DFT results

Within MACE-MPA-0 (machine-learned potential), antiperovskite Ba3SnO (space group Pm-3m) (+1.5% uniaxial strain along [001]) is found to have a lowest optical phonon at the zone centre (negative if imaginary) of 41.96 cm⁻¹.
Within PET-OMat-S (machine-learned potential), MnFeHfSi2 (space group I-4m2) is found to have a lowest optical phonon at the zone centre (negative if imaginary) of 133.6 cm⁻¹.
Within SevenNet-0 (machine-learned potential), Co₇LiCu₄ (space group No. 25) is found to have a lowest optical phonon at the zone centre (negative if imaginary) of 66.73 cm⁻¹.
Within MACE-MPA-0 (machine-learned potential), YAl2BP4 (space group Imm2) is found to have a lowest optical phonon at the zone centre (negative if imaginary) of -64.30 cm⁻¹.
NaSbTe₂ (space group No. 160) was studied in PET-OMat-S (machine-learned potential), where its lowest optical phonon at the zone centre (negative if imaginary) equals 69.80 cm⁻¹.
Within PET-OMat-S (machine-learned potential), Hf₂Co₆C (space group No. 225) is found to have a lowest optical phonon at the zone centre (negative if imaginary) of 97.72 cm⁻¹.
Sr₂SH₂ (space group No. 164) was studied in vdW-DF-cx, where its lowest optical phonon at the zone centre (negative if imaginary) equals 100.9 cm⁻¹.
Within PBEsol, TiGaCl₆ (space group No. 148) is found to have a lowest optical phonon at the zone centre (negative if imaginary) of 83.73 cm⁻¹.
AgNCO (space group No. 160) was studied in PBEsol, where its lowest optical phonon at the zone centre (negative if imaginary) equals 51.05 cm⁻¹, its mean electronic relative permittivity equals 3.475, its long-wavelength refractive index (mean over directions) equals 1.864 and its birefringence (extraordinary less ordinary index) equals 0.369.
Cd₃Hg₂Se₂Te₃ (space group No. 8) was studied in PBEsol (remark: doubtful: it relaxed to a cell whose proportions differ from the given one's by over 8%), where its lowest optical phonon at the zone centre (negative if imaginary) equals 17.51 cm⁻¹.
ordered Sn₀.₁Ge₀.₃Si₀.₆ (space group No. 160) was studied in MACE-MPA-0 (machine-learned potential), where its lowest optical phonon at the zone centre (negative if imaginary) equals 49.72 cm⁻¹.
ordered GeSe₀.₂₅Te₀.₇₅ (space group No. 6) was studied in PBEsol, where its lowest optical phonon at the zone centre (negative if imaginary) equals 51.50 cm⁻¹.
LiAsO2 (space group P21/m) was studied in LDA (remark: doubtful: it relaxed to a cell whose proportions differ from the given one's by over 8%), where its lowest optical phonon at the zone centre (negative if imaginary) equals 75.49 cm⁻¹.
CuAlO₂ (space group No. 160) was studied in MACE-MPA-0 (machine-learned potential), where its lowest optical phonon at the zone centre (negative if imaginary) equals 101.3 cm⁻¹.
Cr₃Ru₄Zn (space group No. 166) was studied in PBEsol, where its lowest optical phonon at the zone centre (negative if imaginary) equals 98.83 cm⁻¹.
Within PBEsol, CaLaNi₂Pb₂ (space group No. 164) is found to have a lowest optical phonon at the zone centre (negative if imaginary) of 46.97 cm⁻¹.